At the Meep, on r²SCAN with the gap of HSE06 level, Pb2TiSnO6 (R3, No. 146) shows a flat-lens zone efficiency at λ = 633 nm of 58 %.

At the Meep, on r²SCAN with the gap of HSE06 level, ZnGaNbW2O8 (Cmc21) shows a flat-lens zone efficiency at λ = 633 nm of 67 %.

At the Meep, on r²SCAN with the gap of HSE06 level, Mg3PN (Pm-3m) shows a flat-lens zone efficiency at λ = 633 nm of 80 %.

At the Meep, on r²SCAN with the gap of HSE06 level, Ti3SnO7 (P-1, No. 2) shows a flat-lens zone efficiency at λ = 633 nm of 59 %.

According to Meep, on r²SCAN with the gap of HSE06, AgCdGaSiP2S2 (P-421m, No. 113) has a flat-lens zone efficiency at λ = 633 nm of 79 %.

According to Meep, on r²SCAN with the gap of HSE06, LiGaWMo2O8 (Cmc21, No. 36) has a flat-lens zone efficiency at λ = 633 nm of 70 %.

At the Meep, on r²SCAN with the gap of HSE06 level, AgCdInSiP2S2 (P-421m) shows a flat-lens zone efficiency at λ = 633 nm of 80 %.